Calculated properties

* electron-induced dipolar dissociation of gaseous SiCl3 into Cl⁻ and SiCl2⁺: CCSD(T)//ωB97X-D3(BJ) (remark: not checked against measurements) thermochemical threshold Eth(0 K) 8.87 eV
* AlIn3As4 (space group P-43m, No. 215), Sn-for-In substitution, an ordered alloy: HSE06 + a hydrogenic model with r2SCAN's band mass (remark: spin-orbit coupling matters here, and is left out; this method missed its lab check) E(0/+1) - E_VBM 1.04 eV, E_CBM - E(0/+1) 0.00 eV
* CsCl-type RhMg (space group Pm-3m, No. 221): r2SCAN with spin–orbit coupling + Boltzmann transport (remark: the same calculation in r2SCAN missed its lab check) ρph(295 K) 4.39 uOhm cm, ρph(373 K) 5.67 uOhm cm, ρph(673 K) 10.7 uOhm cm
* TiO2 anatase, (101) film at 0% biaxial strain, space group I41/amd, the ideal anatase cell's axes, single domain at 0 K and fixed strain: r2SCAN+rVV10 with PBEsol's Born charges and ε∞ (remark: this method missed its lab check) effective dielectric constant perpendicular to the film plane over a ±1 MV/cm field range 53.4, field-induced polarization perpendicular to the film at 1 MV/cm 4.64 μC/cm², stored energy density at an out-of-plane field of 1 MV/cm 2.31 J/cm³
* a-In–Ga–Zn–O with cation ratio In:Ga:Zn = 2:2:1, In atom (bonded to 5 O at 2.01 to 2.31 Å), defect-free, quenched sample 4: DFT (r2SCAN) (remark: such values missed their lab check, which had only other elements; a learned potential made the glass) ¹¹⁵In quadrupole coupling C_Q (eQV_zz/h) -355 MHz, η (EFG) 0.24
* CuAu-ordered GaAlAs2 (space group P-4m2), Pt on Ga's site, an ordered alloy: hybrid DFT (HSE06) ZPL position for electron capture by a center of charge 0 1.03 eV, reorganisation energy λ for electron capture by a centre of charge 0 0.14 eV, average phonon energy for electron capture in charge state 0 29 meV, lower bound on the Huang–Rhys factor S for electron capture in charge state 0 4.8, classical barrier height Eb for radiationless electron capture at defect charge 0 1.40 eV, peak emission energy Eem for electron capture at charge 0 (if radiative) 0.89 eV
* amorphous HfO2 with 6.7 F per nm², etch step *HfF5 + HCl(g) → *HfF5-Cl + H (on 1 O) (HCl splitting its H-Cl bond), at a site where one Hf atom starts bonded to F at 1.89, F at 2.06, F at 2.09, F at 2.15, F at 2.16, O at 1.96 Å, 1.19 nm² cell: HSE06-D3(BJ)//r2SCAN+rVV10 (remark: not checked against measurements; one patch of a glass that a learned potential made; one site of one small amorphous model; the surface is metastable, as it has a lower form) forward activation barrier starting from the adsorbed reactant 0.39 eV, transition-state energy vs. reactants at infinite separation -0.03 eV, reverse barrier 0.28 eV, Ea,overall (largest rise from any state to a later one) 0.39 eV
* Al0.67Sc0.33N, layered hexagonal, buckling suppressed by constraint, Si dopant on 18.8% and compensating V_cation on 6.25% of cation sites, stress-free, one quasi-random Al20Sc16Si9N48 cell: r2SCAN+rVV10 ECN of Al 4.3, mean interatomic distance from Al to its bonded neighbors 1.952 Å, ECN of Sc 4.6, mean interatomic distance from Sc to its bonded neighbors 2.095 Å, ECN of Si 3.8, mean interatomic distance from Si to its bonded neighbors 1.800 Å
* silicon (100) surface in the 2×1 reconstruction with one chlorine atom bonded to each dimer atom, surface Si atom (bonded to 4 Si and Cl; 2.9 Å below the adsorbate-free surface's top heavy atom) beside intact adsorbed imidazole, coverage 0.85 per nm²: r2SCAN ΔSCF on r2SCAN+rVV10 geometries (remark: a bond of the surface opens) binding energy Eb of the silicon 2p3/2 level with respect to the vacuum level of the surface without adsorbates (calibrated to one measured line) 105.23 eV, Si 2p3/2 chemical shift referenced to the substrate's own Si 2p3/2 line 0.31 eV, initial-state part of BE(Si 2p3/2) − BE(substrate Si 2p3/2) 0.28 eV, final-state term of ΔEB(Si 2p3/2) relative to the substrate peak 0.03 eV
* polar Pca2₁ HfO2 with cation-site fractions of 12.5% Sc and 12.5% Ta, stress-free, one quasi-random Hf24Sc4Ta4O64 cell, single domain, axis 1 the long one and 3 along the polarization as counted from fluorite: DFT (PBEsol) (remark: not checked against measurements) stiffness tensor element c11 371 GPa, stiffness tensor element c22 389 GPa, stiffness tensor element c33 380 GPa, stiffness tensor element c23 127 GPa, stiffness tensor element c13 108 GPa, stiffness tensor element c12 143 GPa
* Si at the (10-11)[1-210] symmetric tilt grain boundary in hcp Ru, substituting for Ru, 7.6 solute atoms per nm²: DFT (r2SCAN) nearest-neighbour Si–Ru spacing (minimum) 2.47 Å, minimum Si-Si distance 2.70 Å, Bader partial charge on the Si solute 0.53 e, grain boundary expansion relative to the clean boundary, measured along the boundary normal -0.21 Å
* the gas-phase dissociative electron attachment e⁻ + TiOCl → TiCl⁻ + O: r2SCAN-D4//ωB97X-D3(BJ) (remark: not checked against measurements) thermochemical threshold Eth(0 K) 6.18 eV
* tungsten (W) (space group Im-3m, No. 229), V_W at the coherent (112) twin interface: DFT (r2SCAN) relaxation volume at a bulk-like site far from the fault plane -5.6 Å3
* additional N atom in a-W2N, mean over cells, without zero-point energy: PBEsol on rescaled r2SCAN geometries (remark: not checked against measurements; the glass itself settled at a saddle, which makes this unsure; leaves out a cell with no converged saddle; exchange with the host's own atoms wasn't searched, and may be easier; for H in metallic glasses such barriers are mostly above the measured ones; a learned potential made the glass) overall activation barrier per atom for permeation from N2 in the gas phase 0.87 eV
* amorphous Si44N62H26 (a model of SiN:H at 20 at.% H concentration), reaction Si-H + CH3OH → Si-OCH3 + H2 of one molecule with one Si-H bond, at one 1.47 Å bond picked as typical, with the attacked Si bonded to H at 1.47, N at 1.70, N at 1.73 and N at 1.78 Å, and the leaving H to 1 Si: transition-state theory on r2SCAN+rVV10 (remark: not checked against measurements; the glass is a bond-switching model; may be several orders of magnitude too high; no tunnelling or back reaction) intrinsic rate constant at 25 °C with the molecule in place at the bond (log10 of the value in s⁻¹) -11.8, reaction rate per bond at 25 °C in equilibrium with a gas reservoir at 1 bar (log10 of the value in s⁻¹) -29.9
* porous organosilica glass (SiCOH) with Me/Si = 2/3 (simulation cell: Si27C18O45H54), reaction Si-O + HBr → Si-Br + H-O of one molecule with one Si-O bond, at one 1.62 Å bond picked as typical, with the attacked Si bonded to 4 O, and the leaving O to 2 Si at an angle of 141° to the bond, with the molecule beside it, before it reacts: r2SCAN+rVV10 (remark: the glass is a bond-switching model) Bader charge on the attacked Si atom 3.27 e, Bader charge of the leaving oxygen -1.64 e, Bader charge q of the Br from the incoming molecule -0.25 e, Bader charge of the transferred hydrogen 0.22 e
* diamond-cubic germanium (space group Fd-3m, No. 227), substitutional Mo dopant, neutral, 2 unpaired electrons: hybrid DFT (HSE06) (remark: from a small supercell, whose images affect the defect strongly) radial distance R of the 4 nearest Ge atoms from Mo 2.50 Å, Mo–Ge bond-stretching force constant (4 nearest Ge neighbours) 8.8 eV/Å²
* gas-phase dissociative ionization e⁻ + Zn(allyl)Cl → Zn(allyl)⁺ + Cl + 2 e⁻: PBE0-D3(BJ)//ωB97X-D3(BJ) (remark: not checked against measurements) thermochemical threshold Eth(0 K) 11.42 eV
* epitaxial W strained to the in-plane lattice of Re(0001): RPBE (remark: the same calculation in r2SCAN+rVV10 missed its lab check on wetting) layer 1 addition energy per atom, relative to the equilibrium bulk metal (negative: wets) 0.44 eV, incremental formation energy per atom of layer 2 vs. unstrained bulk metal 0.35 eV, incremental formation energy per atom of layer 3 vs. unstrained bulk metal 0.42 eV, change in surface energy on adding the first monolayer, relative to the bulk metal 1.04 J/m^2, cohesive energy per atom of the first monolayer on the substrate, including film–substrate bonding, vs. free atoms (positive = bound) 7.22 eV, subsurface burial energy of the first monolayer, per atom (negative if burial is favored) 0.17 eV
* monoclinic ZrO2 (space group P21/c), Ag on Zr's site: hybrid DFT (HSE06) (remark: less sure for a partly filled d or f shell; the host's gap may be too narrow) E(-2/-1) - E_VBM 2.06 eV, E_CBM - E(-2/-1) 3.20 eV, E(-3/-2) - E_VBM 2.81 eV, E_CBM - E(-3/-2) 2.46 eV
* amorphous oxide of In and Zn in the atomic ratio 1:5, Zn atom (with a share of the trapped electrons; neighbours O at 1.95, 1.99 and 2.02 Å; nearest metal Zn at 2.44 Å; 3.89 Å from the defect) at an O vacancy holding one H (charge -1; as H on metal; the missing O was bonded to 4 Zn; nearest metals Zn at 1.8 Å, Zn at 1.9 Å, Zn at 2.1 Å, Zn at 2.7 Å and Zn at 3.1 Å): LAK on r2SCAN geometries (remark: such values missed their lab check; a learned potential made the glass; it may ionize in a larger cell; metals trap two of the electrons, and in HSE06 such forms are almost never as stable as charge +1) ⁶⁷Zn quadrupolar coupling constant C_Q 25.1 MHz, η (EFG) 0.26
* amorphous Si3N4, surface groups: 4.3 NH2/nm² + 4.3 NH/nm², reaction N-H* + MoCl5 → N-MoCl4* + HCl at a full inhibitor layer of butylamine (bound by BuNH2 → C4H11N*; 1.7 per nm²), less one molecule per cell,, 1.16 nm² cell, gas at 10 Pa: transition-state theory on r2SCAN+rVV10 (remark: not checked against measurements; an unconfirmed saddle; its edge-sharing tetrahedra may be unusually reactive; one patch of a glass that a learned potential made; the slab has a lower form; with estimated vibrations) Arrhenius parameter Ea for the rate constant from the adsorbed state at 400 °C 0.42 eV, log10 of the prefactor of the reaction from the adsorbed state in s⁻¹ at 400 °C 13.2, common logarithm of the forward reaction rate coefficient (per second, from the adsorbed state) at 400 °C 10.1, log10(k_rev/s⁻¹) at 400 °C 10.0, decadic logarithm of the reaction probability per incident molecule at 400 °C 0.0
* bare RuAl(110), intact adsorbed hexafluoroacetylacetone (enol), coverage 1.00 per nm²: r2SCAN on r2SCAN+rVV10 geometries work function of the adsorbate-covered surface 4.86 eV
* 3-layer stack of MoSi2N4 in AbBcBbA BaAcAaB AbBcBbA stacking, sites lettered from the bottom, anions in capitals: rev-vdW-DF2 (remark: not checked against measurements) van der Waals gap between the facing atomic planes of layers 1 and 2 from the bottom 2.894 Å, van der Waals gap between the facing atomic planes of layers 2 and 3 from the bottom 2.894 Å
* clean TiSi2(001) with the C54 structure, reaction HfCl4 → HfCl3* + Cl* at a full inhibitor layer of ethanol (bound by EtOH → C2H5O* + H*; 5.1 per nm²), less one molecule per cell,, 1.57 nm² cell: r2SCAN+rVV10 (remark: not checked against measurements; the inhibitors move aside, over an unknown barrier; the slab has a lower form) energy of the adsorbed products relative to the separated reactants -1.22 eV
* amorphous SiO2 surface bearing 4.1 OH groups per nm², reaction [C4H9O3P]H* + MoF6 → [C4H9O3P]MoF5* + HF at a full inhibitor layer of butylphosphonic acid (bound by BuPO3H2 + OH* → PC4H10O3* + H2O; 3.4 per nm²), less one molecule per cell,, 1.45 nm² cell: rev-vdW-DF2//r2SCAN+rVV10 (remark: not checked against measurements; one patch of a glass that a learned potential made; the separated products may be too high; the slab has a lower form) reaction energy including product desorption, relative to the separated reactants 0.38 eV
* gas-phase reaction ScCl3(OH2) → ScCl3 + H2O: PBE0-D3(BJ) Sc-O bond distance to the departing ligand in the reactant complex 2.178 Å, summed Wiberg-Mayer bond order to the departing ligand 0.34, compliance-based force constant of the bond that breaks 101 N/m, Bader fragment charge of the leaving ligand before dissociation 0.06 e, De (frozen fragment geometries) 130 kJ/mol
* bare cubic TaN(100), distorted, O atom (bonded to H and C, and to Ta of the surface) of intact adsorbed iPrOH, coverage 0.65 per nm²: r2SCAN+rVV10 (remark: the thin slab distorts; the surface is metastable, as it has a lower form) bond length d(O-H) 0.98 Å, bond length d(O-C) 1.46 Å, O–Ta(surf) bond length 2.22 Å, height relative to the topmost heavy atom of the surface before adsorption 1.6 Å
* NbSi2 (space group P6222), jump of one host Si atom into a neighboring Si vacancy, 2.64 Å jump with fractional vector 0.32, 0.63, 0: PBEsol + a wind-force scattering model (remark: the same calculation in r2SCAN missed its lab check; the calculated sign isn't robust; its sign is often wrong in transition metals) wind effective valence times resistivity, K, with the current parallel to the atomic jump (negative sign for a wind force along the electron flow) 6 uOhm cm
* gas-phase ligand-exchange reaction NbF5 + Zn(C2H5)2 → Nb(C2H5)F4 + Zn(C2H5)F: collision-limit rate theory on PBE0-D3(BJ)//ωB97X-D3(BJ) (remark: not checked against measurements; no saddle was found, and the real rate may be far lower) decadic logarithm of an upper limit on the reaction rate constant in cm³ per molecule per second at 100 °C in the high-pressure limit -13.6, decadic logarithm of an upper limit on the reaction rate constant in cm³ per molecule per second at 200 °C in the high-pressure limit -12.6, decadic logarithm of an upper limit on the reaction rate constant in cm³ per molecule per second at 300 °C in the high-pressure limit -11.9, decadic logarithm of an upper limit on the reaction rate constant in cm³ per molecule per second at 400 °C in the high-pressure limit -11.5
* amorphous In-Ga-Zn oxide (In:Ga:Zn = 1:2:1), In atom (neighbours O at 2.02, 2.05, 2.23, 2.29, 2.33 and 2.60 Å; nearest metal Ga at 3.24 Å; 2.66 Å from the defect) at interstitial H (charge +1; as a hydroxyl; nearest metals Ga at 2.5 Å, In at 2.7 Å, Zn at 2.7 Å, In at 2.9 Å and Ga at 2.9 Å): LAK ΔSCF on r2SCAN geometries (remark: not checked against measurements; a learned potential made the glass; without the cell's charged background, about 0.2 eV higher per unit of positive charge) In 3d core-level binding energy shift relative to the In average in the defect-free film 0.35 eV
* a 5-layer stack of MoS2 in AbA BcB CbC AcA CbC stacking, sites lettered from the bottom, anions in capitals: r2SCAN+rVV10 (remark: not checked against measurements) Ev(Γ) vs. top-surface vacuum level -5.537 eV, proportion of the valence-band-edge state localised in layer 1 from the bottom 6 %, proportion of the valence-band-edge state localised in layer 2 from the bottom 28 %, proportion of the valence-band-edge state localised in layer 3 from the bottom 39 %, proportion of the valence-band-edge state localised in layer 4 from the bottom 22 %, proportion of the valence-band-edge state localised in layer 5 from the bottom 5 %